Computed values

Formula, Symmetry, Method, m_e* [mₑ]
Ag2BiBr6Rb, "R3, No. 146", r2SCAN+rVV10, 0.80
C20H17N3O3, "P1, No. 1", r2SCAN+rVV10, 13.00